r2SCAN meta-GGA run on SrIr2P2 [P3221], (10-11) surface, ending in half a plane of SrIr over P, from the bulk band edges finished: electron affinity (EA) = 3.37 eV
HSE06 hybrid DFT run on disodium hexafluorotitanate [P321], (10-10) surface, F termination above F, from the bulk band edges finished: electron affinity (EA) = 3.85 eV
r2SCAN meta-GGA run on strontium thulium oxide (SrTm2O4) [Pnma], (100) surface, half a plane of Sr termination above O, O, Tm2O, O, O, Tm2O, O, O, 2 Sr and O, from the bulk band edges (remark: 4f levels left out) finished: electron affinity (EA) = -0.19 eV
r2SCAN meta-GGA run on SnCdCu2SeS3 [Cm], (20-1) surface, CdSnS2 termination above Cu2SeS, from the bulk band edges finished: electron affinity (EA) = 4.97 eV
r2SCAN meta-GGA run on thallium titanium fluoride (Tl2TiF6) [P-3m1], (0001) surface, Tl termination above 3 F, from the bulk band edges finished: electron affinity (EA) = 3.47 eV
HSE06 hybrid DFT run on Bi2EuO4Br [P4/mmm], (001) surface, half a plane of Br termination above Bi, from the bulk band edges finished: electron affinity (EA) = 5.20 eV
HSE06 hybrid DFT run on magnesium dibromide [P-3m1], (0001) surface, Br termination above Mg, from the bulk band edges finished: electron affinity (EA) = 2.39 eV
HSE06 hybrid DFT run on CuZnV2O7 [C2], (001) surface, ending in Cu over O, from the bulk band edges finished: electron affinity (EA) = 4.74 eV